Calculated properties

[r²SCAN] Ca2RhPd3As4 in P-4m2: 3d-projected local density of states at the Fermi level per eV per calcium atom = 0.33, 4d-projected local density of states at the Fermi level per eV per rhodium atom = 1.38, 4d-projected local density of states at the Fermi level per eV per palladium atom = 0.34, 4s-projected local density of states at the Fermi level per eV per arsenic atom = 0.053, 4p-projected local density of states at the Fermi level per eV per arsenic atom = 0.50
[r²SCAN] ScMg2In3 in P-1: 3d-projected local density of states at the Fermi level per eV per scandium atom = 1.08, 5s-projected local density of states at the Fermi level per eV per indium atom = 0.075, 5p-projected local density of states at the Fermi level per eV per indium atom = 0.36
[r²SCAN] NiAs-type IrSb: 5d-projected local density of states at the Fermi level per eV per iridium atom = 0.46, 5s-projected local density of states at the Fermi level per eV per antimony atom = 0.066, 5p-projected local density of states at the Fermi level per eV per antimony atom = 0.30
[r²SCAN] Mg2Ir2Al in Immm: 5d-projected local density of states at the Fermi level per eV per iridium atom = 0.48, 3p-projected local density of states at the Fermi level per eV per aluminum atom = 0.21
[r²SCAN] Ir2Cu3 in R-3m: 5d-projected local density of states at the Fermi level per eV per iridium atom = 1.25, 3d-projected local density of states at the Fermi level per eV per copper atom = 0.22
[r²SCAN] Pt5Cu3 in Cmmm: 5d-projected local density of states at the Fermi level per eV per platinum atom = 0.87, 3d-projected local density of states at the Fermi level per eV per copper atom = 0.29
[r²SCAN+rVV10] C18H8N4Se2Te2 in P-1: 2p-projected local density of states at the Fermi level per eV per carbon atom = 0.052, 1s-projected local density of states at the Fermi level per eV per hydrogen atom = 0.00, 2p-projected local density of states at the Fermi level per eV per nitrogen atom = 0.084, 5s-projected local density of states at the Fermi level per eV per tellurium atom = 0.002, 5p-projected local density of states at the Fermi level per eV per tellurium atom = 0.12, 4p-projected local density of states at the Fermi level per eV per selenium atom = 0.088
[r²SCAN+U] Ba4LuMn3O12 in R-3m: 5d-projected local density of states at the Fermi level per eV per barium atom = 0.050, 5d-projected local density of states at the Fermi level per eV per lutetium atom = 0.037, 4f-projected local density of states at the Fermi level per eV per lutetium atom = 0.25, 3d-projected local density of states at the Fermi level per eV per manganese atom = 0.47, 2p-projected local density of states at the Fermi level per eV per oxygen atom = 0.68
[r²SCAN] Sc6CuP2 in P-62m: 3d-projected local density of states at the Fermi level per eV per scandium atom = 0.70, 3d-projected local density of states at the Fermi level per eV per copper atom = 0.099, 3p-projected local density of states at the Fermi level per eV per phosphorus atom = 0.060
[r²SCAN] CaRhSbO6 in P-31c: 3d-projected local density of states at the Fermi level per eV per calcium atom = 0.025, 4d-projected local density of states at the Fermi level per eV per rhodium atom = 0.91, 5s-projected local density of states at the Fermi level per eV per antimony atom = 0.013, 5p-projected local density of states at the Fermi level per eV per antimony atom = 0.017, 2p-projected local density of states at the Fermi level per eV per oxygen atom = 0.14
[r²SCAN] LaYMg4 in F-43m: 5d-projected local density of states at the Fermi level per eV per lanthanum atom = 1.64, 4f-projected local density of states at the Fermi level per eV per lanthanum atom = 0.19, 4d-projected local density of states at the Fermi level per eV per yttrium atom = 2.11
[r²SCAN] Ir2InGa2 in P4/mbm: 5d-projected local density of states at the Fermi level per eV per iridium atom = 0.30, 5s-projected local density of states at the Fermi level per eV per indium atom = 0.086, 5p-projected local density of states at the Fermi level per eV per indium atom = 0.21, 4s-projected local density of states at the Fermi level per eV per gallium atom = 0.026, 4p-projected local density of states at the Fermi level per eV per gallium atom = 0.098
[r²SCAN] Ag5GaAl in Cmcm: 4d-projected local density of states at the Fermi level per eV per silver atom = 0.045, 4s-projected local density of states at the Fermi level per eV per gallium atom = 0.082, 4p-projected local density of states at the Fermi level per eV per gallium atom = 0.50, 3p-projected local density of states at the Fermi level per eV per aluminum atom = 0.37
[r²SCAN] WFePd6 in P4/mmm: 5d-projected local density of states at the Fermi level per eV per tungsten atom = 1.57, 3d-projected local density of states at the Fermi level per eV per iron atom = 0.87, 4d-projected local density of states at the Fermi level per eV per palladium atom = 0.19
[r²SCAN] Nb2PdPt3 in Pmm2: 4d-projected local density of states at the Fermi level per eV per niobium atom = 0.87, 4d-projected local density of states at the Fermi level per eV per palladium atom = 0.25, 5d-projected local density of states at the Fermi level per eV per platinum atom = 0.29
[r²SCAN] Co2NiAl9 in Immm: 3d-projected local density of states at the Fermi level per eV per cobalt atom = 0.51, 3d-projected local density of states at the Fermi level per eV per nickel atom = 0.28, 3p-projected local density of states at the Fermi level per eV per aluminum atom = 0.18
[r²SCAN] WNi2RhPt2 in Pmc21: 5d-projected local density of states at the Fermi level per eV per tungsten atom = 0.69, 3d-projected local density of states at the Fermi level per eV per nickel atom = 0.95, 4d-projected local density of states at the Fermi level per eV per rhodium atom = 0.66, 5d-projected local density of states at the Fermi level per eV per platinum atom = 0.62
[r²SCAN] Co3Ir2 in R-3m: 3d-projected local density of states at the Fermi level per eV per cobalt atom = 1.04, 5d-projected local density of states at the Fermi level per eV per iridium atom = 0.75
[r²SCAN] V3Cr in R-3m: 3d-projected local density of states at the Fermi level per eV per vanadium atom = 0.69, 3d-projected local density of states at the Fermi level per eV per chromium atom = 0.52
[r²SCAN] TaMnGa in Imma: 5d-projected local density of states at the Fermi level per eV per tantalum atom = 0.33, 3d-projected local density of states at the Fermi level per eV per manganese atom = 0.41, 4s-projected local density of states at the Fermi level per eV per gallium atom = 0.009, 4p-projected local density of states at the Fermi level per eV per gallium atom = 0.096
[r²SCAN] LaSc5Mg4 in P4/mmm: 5d-projected local density of states at the Fermi level per eV per lanthanum atom = 0.69, 4f-projected local density of states at the Fermi level per eV per lanthanum atom = 0.092, 3d-projected local density of states at the Fermi level per eV per scandium atom = 1.09
[r²SCAN] Sc3Pt4In in Pmma: 3d-projected local density of states at the Fermi level per eV per scandium atom = 0.46, 5d-projected local density of states at the Fermi level per eV per platinum atom = 0.23, 5s-projected local density of states at the Fermi level per eV per indium atom = 0.074, 5p-projected local density of states at the Fermi level per eV per indium atom = 0.35
[r²SCAN] Mg2ZnIn in P4/mmm: 3d-projected local density of states at the Fermi level per eV per zinc atom = 0.006, 5s-projected local density of states at the Fermi level per eV per indium atom = 0.095, 5p-projected local density of states at the Fermi level per eV per indium atom = 0.40
[r²SCAN] Ti2TaZn3 in P4/mmm: 3d-projected local density of states at the Fermi level per eV per titanium atom = 0.81, 5d-projected local density of states at the Fermi level per eV per tantalum atom = 0.67, 3d-projected local density of states at the Fermi level per eV per zinc atom = 0.014
[r²SCAN] SrPd2F11 in I4/mcm: 4d-projected local density of states at the Fermi level per eV per strontium atom = 0.021, 4d-projected local density of states at the Fermi level per eV per palladium atom = 1.78, 2p-projected local density of states at the Fermi level per eV per fluorine atom = 0.56
[r²SCAN] BaRu2BP in I4mm: 5d-projected local density of states at the Fermi level per eV per barium atom = 0.23, 4d-projected local density of states at the Fermi level per eV per ruthenium atom = 0.26, 2p-projected local density of states at the Fermi level per eV per boron atom = 0.080, 3p-projected local density of states at the Fermi level per eV per phosphorus atom = 0.091
[r²SCAN] HfTa14Nb in Cmmm: 5d-projected local density of states at the Fermi level per eV per hafnium atom = 1.11, 5d-projected local density of states at the Fermi level per eV per tantalum atom = 1.10, 4d-projected local density of states at the Fermi level per eV per niobium atom = 0.97
[r²SCAN] CaLaIrGe2 in C2/m: 3d-projected local density of states at the Fermi level per eV per calcium atom = 0.23, 5d-projected local density of states at the Fermi level per eV per lanthanum atom = 0.51, 4f-projected local density of states at the Fermi level per eV per lanthanum atom = 0.084, 5d-projected local density of states at the Fermi level per eV per iridium atom = 0.57, 4s-projected local density of states at the Fermi level per eV per germanium atom = 0.023, 4p-projected local density of states at the Fermi level per eV per germanium atom = 0.47
[r²SCAN] Ni3RuSi4 in Pm: 3d-projected local density of states at the Fermi level per eV per nickel atom = 0.23, 4d-projected local density of states at the Fermi level per eV per ruthenium atom = 0.23, 3p-projected local density of states at the Fermi level per eV per silicon atom = 0.12
[r²SCAN+rVV10] CaBi2 in I41/amd: 3d-projected local density of states at the Fermi level per eV per calcium atom = 0.13, 6s-projected local density of states at the Fermi level per eV per bismuth atom = 0.025, 6p-projected local density of states at the Fermi level per eV per bismuth atom = 0.33
[r²SCAN] Sr4PdIn3 in Pmm2: 4d-projected local density of states at the Fermi level per eV per strontium atom = 0.39, 4d-projected local density of states at the Fermi level per eV per palladium atom = 0.15, 5s-projected local density of states at the Fermi level per eV per indium atom = 0.026, 5p-projected local density of states at the Fermi level per eV per indium atom = 0.69
[r²SCAN] V4Al23 in P63/mmc: 3d-projected local density of states at the Fermi level per eV per vanadium atom = 1.06, 3p-projected local density of states at the Fermi level per eV per aluminum atom = 0.20